First-principles data

formula  symmetry  case  method  result  measured
Zr3GeB4  P-6m2  spin-orbit: if heavy  DFT-r2SCAN  phonon-limited resistivity at 300 K along the best direction in r2SCAN, with any correction for spin-orbit coupling 16.94 μΩ cm; ratio of the highest to the lowest resistivity by direction in r2SCAN, with any correction for spin-orbit coupling 1.04; phonon-limited resistivity at 77 K by Ziman's formula in r2SCAN, with any correction for spin-orbit coupling 2.59 μΩ cm; rise of the phonon-limited resistivity with temperature at 300 K in r2SCAN, with any correction for spin-orbit coupling 0.394 % per K; Drude lifetime of the electrons at 300 K 15.4 fs; plasma energy in r2SCAN 4.27 eV  -
CaIn2S4  Fd-3m  -  HSEsol  theoretical least direct gap 2.77 eV; density 3.91 g/cm³; energy above competing phases 66 meV/atom  band gap 1.98 eV, density 4.1 g/cm³ (spinel)
As2BrCa2Pr  P-3m1  temperature: 300  Boltzmann equation in PET-OMat, on a structure that the potential relaxed and DFT didn't  share of the lattice thermal conductivity that is tunnelling between modes at 300 K by the Boltzmann equation in a learned potential 8.59 %; share of the heat-carrying phonons' scattering that is by four-phonon collisions at 300 K by the Boltzmann equation in a learned potential 24.1 %; free path beyond which half of the heat is carried at 300 K by the Boltzmann equation in a learned potential 6.0 nm; lattice thermal conductivity along a at 300 K by the Boltzmann equation in a learned potential 1.61 W/(m K); lattice thermal conductivity along b at 300 K by the Boltzmann equation in a learned potential 1.61 W/(m K); lattice thermal conductivity along c at 300 K by the Boltzmann equation in a learned potential 0.55 W/(m K)  -
I8Rb6Sn  R-3  -  r2SCAN+rVV10  volume 46.2 Å³/atom  -